Computed values

Within TM, La2Cu2O5 in Pbam is found to have an average DOS within approximately ±0.4 eV of the Fermi level of 0.245 states/eV per atom.

SnNi2Y2(0 1 0) in Immm, no. 71 (5.6 Å thick layer) was studied in PBEsol, where its average DOS within approximately ±0.2 eV of the Fermi level equals 0.753 states/eV per atom.

Ni substituting for Cu in stannite Cu2HgSiTe4 in I-42m (1 in 10) was studied in r²SCAN+rVV10, where its substitution energy equals 0.61 eV.

Y3NpSb4 in Pm-3m was studied in HSE06, where its mean atomic volume equals 29.8 Å^3/atom.